Computed values

Task: estimate the r2SCAN on r2SCAN+rVV10 geometries result for a C atom (in a molecule with no bond to the surface; bonded to N and 3 C; one of 2 alike) of intact adsorbed SiH2(NHtBu)2 on a-SiO2 functionalized with OH at 4.1 groups/nm² (coverage 0.69 × 10¹⁴ cm⁻²) (remark: one small patch, and a learned potential made the glass; the surface is metastable, as it has a lower form).
Answer: Bader charge on C in the ground state 0.42 e, Bader charge of C with the core hole (hole charge included) -0.71 e, core-hole-induced increase in the adsorbate's Bader electron count (overestimates CT) 0.06 and max–min spread in initial-state C 1s chemical shifts among like atoms 0.21 eV

Q: What does r2SCAN on r2SCAN+rVV10 geometries give for a C atom (in C6H5S; bonded to H and 2 C, and to Mo of the surface; C-C 1.43 to 1.44 Å, C-surface Mo 2.55 Å; one of 2 alike) of reacted PhSH (split into C6H5S (on Mo) and H (on Mo)) on clean Mo(110) (coverage 0.89 × 10¹⁴ cm⁻²) (remark: other products may be lower)?
A: The Bader charge on C in the ground state is -0.18 e, the Bader charge of C with the core hole (hole charge included) is -1.25 e, the core-hole-induced increase in the adsorbate's Bader electron count (overestimates CT) is 0.85 and the max–min spread in initial-state C 1s chemical shifts among like atoms is 0.05 eV.